compound & symmetry & system & functional & remark & result \\
\hline
WSi$_{2}$ & I4/mmm, #139 & vacancy-mediated migration of Cu, occupying the Si lattice site, associated with a missing Si atom & optB86b-vdW on r2SCAN geometries & not checked against measurements; activation energies built on it missed their lab check & E$_{m}$ in the (001) plane 0.61 eV; upper limit on the migration energy for diffusion in all three dimensions 1.67 eV; peak energy of the highest impurity–vacancy exchange step, measured from the most strongly bound impurity–vacancy pair 0.61 eV \\
the reaction Cu(C2H5)* → Cu(C2H4)* + H* on Cu(111) & - & - & rev-vdW-DF2 & this method puts whole depositions too far uphill & reaction energy at infinite separation of the adsorbed species -0.14 eV \\
gaseous BCl2⁻ & - & anion of: boron dichloride & ωB97M-V//ωB97X-D3(BJ) & - & lowest-energy spin multiplicity 1 \\
Si(100)-(2×1), with one OH and one H on each dimer, and every OH on the same side of the row & - & surface O atom (bonded to 2 Si; 1.4 Å below the adsorbate-free surface's top heavy atom) beside reacted H2O2 (split into 2 × OH (on Si)), coverage 0.85 per nm² & PBEsol ΔSCF on r2SCAN+rVV10 geometries & other products may be lower & O 1s core-level binding energy (CLBE, from the surface's pre-adsorption vacuum level, aligned to one measured peak) 535.80 eV \\
MoHF$_{2}$⁺ + H + 2e⁻ channel in electron ionization of gaseous MoH$_{2}$F$_{2}$ & - & - & PBE0-D3(BJ)//ωB97X-D3(BJ) & not checked against measurements; a ground state's spin is unsure & reaction threshold energy from thermochemistry at 0 K 11.54 eV \\
splitting of SiH$_{2}$CH$_{3}$* into co-products CH$_{3}$* and SiH$_{2}$* on the (110) face of molybdenum & - & - & harmonic transition-state theory on optB88-vdW//rev-vdW-DF2 & the same calculation in rev-vdW-DF2 missed its lab check on barriers & base-10 logarithm of the forward reaction rate constant in s⁻¹ at 200 °C 0.9; base-10 logarithm of the forward reaction rate constant in s⁻¹ at 300 °C 2.8; base-10 logarithm of the forward reaction rate constant in s⁻¹ at 400 °C 4.1; lg(k$_{rev}$/s⁻¹) at 300 °C, site-normalised, unit coverages 2.9 \\
amorphous InGaZnO$_{4}$ surface bearing 6.9 OH groups per nm² & - & reaction O-[C3H9Si]* + MoO2Cl2 → O-MoO2Cl* + [C3H9Si]Cl at a full inhibitor layer of (dimethylamino)trimethylsilane (bound by SiMe3(NMe2) + H* → SiC3H9* + C2H7N; 3.4 per nm²), less one molecule per cell,, 1.16 nm² surface unit cell, gas-phase pressure of 10 Pa & transition-state theory on ωB97M-V//r2SCAN+rVV10 & not checked against measurements; an unconfirmed saddle; one patch of a glass that a learned potential made; other bonds change too; the slab has a lower form; with estimated vibrations & log10 of the forward rate constant from the adsorbed state (s⁻¹) at 400 °C -1.2 \\
CH$_{2}$C(CH$_{2}$)CH$_{2}$O on Ru(0001) & - & - & rev-vdW-DF2 & - & shortest interfacial C–Ru bond, adsorbate C to surface Ru 2.10 Å; shortest interfacial O–Ru bond, adsorbate O to surface Ru 2.14 Å; max. C-C bond length (adsorbate) 1.52 Å; d(C–O) in the adsorbate 1.44 Å \\
gaseous W(OH)⁺ & - & quintet, cation of: hydroxotungsten & ωB97X-D3(BJ) & - & Hirshfeld charge of the tungsten atom 0.96 e; sum of Hirshfeld atomic charges over the OH ligand 0.04 e; Hirshfeld spin on W 3.93; Hirshfeld spin population on the hydroxo ligand 0.07 \\
loss of CHF from CHF$_{2}$CHF to give CHF$_{2}$ in the gas phase & - & parent molecule: 1,2,2-trifluoroethyl radical & PBE0-D3(BJ)//ωB97X-D3(BJ) & not checked against measurements & energy required to break the bond at T = 0 K 3.96 eV \\
bixbyite In$_{2}$O$_{3}$ & - & Y substituting for In, charge +1, spin 1/2, on the In site with 6 O at a mean 2.19 Å, about C2 symmetry, nucleus: In with 6 O at 2.16 to 2.24 Å, 2.24 Å from the atom with the most spin, mean of 2 alike & HSE & the isotropic part lacks core polarization & A(¹¹⁵In) principal value (smallest in magnitude) -51.4 MHz; A(¹¹⁵In) principal value (second largest in magnitude) -52.2 MHz; largest-magnitude principal component of the indium-115 hyperfine interaction -55.0 MHz \\
grain boundary self-diffusion along the (10$\bar{1}$1)[1$\bar{2}$10] symmetric tilt boundary in hcp Ti & - & - & RPBE & the same calculation in r2SCAN missed its lab check & E$_{m}$ of the Ti vacancy along [1$\bar{2}$10] 0.26 eV; E$_{m}$(Ti_i) along [1$\bar{2}$10], self-interstitial 0.21 eV; E$_{m}$(Ti_i) along [10$\bar{1}$$\bar{2}$], self-interstitial 0.68 eV \\